First-principles data

compound, symmetry, system, method, remark, result
monoclinic B3 Cd4 O10 Y1, Cm, p-type conduction, HSE06 with spin–orbit coupling, -, Seebeck coefficient at 900 K (doping 1e+18 per cm³) 785 μV/K; Seebeck coefficient at 900 K (doping 1e+19 per cm³) 586 μV/K; Seebeck coefficient at 900 K (doping 1e+20 per cm³) 388 μV/K; Seebeck coefficient at 900 K (doping 1e+21 per cm³) 194 μV/K
monoclinic Si1 Te2, P21/c, p-type conduction, r²SCAN with spin–orbit coupling, "The undoped crystal's own electrons and holes change the coefficient by 10 μV/K or more up to 10¹⁸ per cm³ at 900 K, and the second set's often at heavier doping and lower temperature too. Those values hang on the gap, and on giving electrons and holes the same relaxation time. r2SCAN usually makes a gap too narrow. HSE06 gives these bands a gap of 1.17 eV", Seebeck coefficient at 900 K (doping 1e+18 per cm³) 268 μV/K; Seebeck coefficient at 900 K (doping 1e+19 per cm³) 447 μV/K; Seebeck coefficient at 900 K (doping 1e+20 per cm³) 272 μV/K; Seebeck coefficient at 900 K (doping 1e+21 per cm³) 128 μV/K
monoclinic CaMoO4 (calcium molybdenum oxide), C2/m, conduction-band electrons, r²SCAN with spin–orbit coupling, -, Seebeck coefficient at 900 K (doping 1e+18 per cm³) -745 μV/K; Seebeck coefficient at 900 K (doping 1e+19 per cm³) -547 μV/K; Seebeck coefficient at 900 K (doping 1e+20 per cm³) -349 μV/K; Seebeck coefficient at 900 K (doping 1e+21 per cm³) -160 μV/K
triclinic Sr4ZrN4 (strontium zirconium nitride), P-1, conduction-band electrons, HSE06 with spin–orbit coupling, -, Seebeck coefficient at 900 K (doping 1e+18 per cm³) -517 μV/K; Seebeck coefficient at 900 K (doping 1e+19 per cm³) -321 μV/K; Seebeck coefficient at 900 K (doping 1e+20 per cm³) -144 μV/K
triclinic Ca2 O7 S2, P-1, p-type conduction, HSE06 with spin–orbit coupling, "The holes are so heavy that they may hop rather than move in bands, which the calculation assumes", Seebeck coefficient at 900 K (doping 1e+18 per cm³) 785 μV/K; Seebeck coefficient at 900 K (doping 1e+19 per cm³) 587 μV/K; Seebeck coefficient at 900 K (doping 1e+20 per cm³) 388 μV/K; Seebeck coefficient at 900 K (doping 1e+21 per cm³) 189 μV/K
cubic MgCd7Te8 (magnesium cadmium telluride), F-43m, conduction-band electrons, HSE06 with spin–orbit coupling, -, Seebeck coefficient at 900 K (doping 1e+18 per cm³) -363 μV/K; Seebeck coefficient at 900 K (doping 1e+19 per cm³) -180 μV/K; Seebeck coefficient at 900 K (doping 1e+20 per cm³) -63 μV/K
PdV2O6, C2/c, holes, r²SCAN with spin–orbit coupling, "The undoped crystal's own electrons and holes change the coefficient by 10 μV/K or more up to 10¹⁸ per cm³ at 600 K and up to 10¹⁹ at 900 K, and the second set's often at heavier doping and lower temperature too. Those values hang on the gap, and on giving electrons and holes the same relaxation time. r2SCAN usually makes a gap too narrow. HSE06 gives these bands a gap of 1.99 eV", Seebeck coefficient at 900 K (doping 1e+18 per cm³) 240 μV/K; Seebeck coefficient at 900 K (doping 1e+19 per cm³) 432 μV/K; Seebeck coefficient at 900 K (doping 1e+20 per cm³) 343 μV/K; Seebeck coefficient at 900 K (doping 1e+21 per cm³) 154 μV/K
tetragonal Cu2 La2 O2 S1 Se1, P4mm, conduction-band electrons, r²SCAN with spin–orbit coupling, -, Seebeck coefficient at 900 K (doping 1e+18 per cm³) -614 μV/K; Seebeck coefficient at 900 K (doping 1e+19 per cm³) -416 μV/K; Seebeck coefficient at 900 K (doping 1e+20 per cm³) -225 μV/K; Seebeck coefficient at 900 K (doping 1e+21 per cm³) -99 μV/K